* W2Ti2SeSTe6 (Pm): rev-vdW-DF2 shortest bond length from Te to its first coordination sphere 2.732 Å, maximum first-shell bond length around tellurium 2.810 Å
* Mg2CdHgTe4 (Cm): DFT-PBEsol shortest bond length from Te to its first coordination sphere 2.781 Å, maximum first-shell bond length around tellurium 2.833 Å
* W3MoSe2Te6 (Pm): PBE+D3(BJ) shortest bond length from Te to its first coordination sphere 2.685 Å, maximum first-shell bond length around tellurium 2.819 Å
* ordered CdS₀.₂₅Se₀.₂₅Te₀.₅ (Pm, monoclinic): DFT-PBEsol shortest bond length from Te to its first coordination sphere 2.758 Å, maximum first-shell bond length around tellurium 2.815 Å
* Pt<sub>3</sub>TeSe<sub>5</sub> (Cm, #8): PBE+D3(BJ) shortest bond length from Te to its first coordination sphere 2.637 Å, maximum first-shell bond length around tellurium 2.650 Å
* Sn<sub>4</sub>S<sub>3</sub>Se<sub>2</sub>Te<sub>3</sub> (Pm, #6): PBE+D3(BJ) shortest bond length from Te to its first coordination sphere 2.896 Å, maximum first-shell bond length around tellurium 2.944 Å
* Na<sub>2</sub>MnSnTe<sub>4</sub> (Cm, #8): DFT-PBE shortest bond length from Te to its first coordination sphere 2.790 Å, maximum first-shell bond length around tellurium 3.390 Å
* MgPb4Se3Te2 (Cm): DFT-PBE shortest bond length from Te to its first coordination sphere 3.021 Å, maximum first-shell bond length around tellurium 3.428 Å
* Cd<sub>6</sub>Se<sub>5</sub>Te (Cm, #8): DFT (LDA) shortest bond length from Te to its first coordination sphere 2.739 Å, maximum first-shell bond length around tellurium 2.765 Å
* RuSTe (Cm): DFT-PBEsol shortest bond length from Te to its first coordination sphere 2.538 Å, maximum first-shell bond length around tellurium 2.862 Å
* SnGeSb<sub>2</sub>Te<sub>5</sub> (Cm, #8): DFT (r2SCAN) shortest bond length from Te to its first coordination sphere 2.722 Å, maximum first-shell bond length around tellurium 3.465 Å
* MnSeTe (P21/c): DFT-PBEsol shortest bond length from Te to its first coordination sphere 2.523 Å, maximum first-shell bond length around tellurium 2.849 Å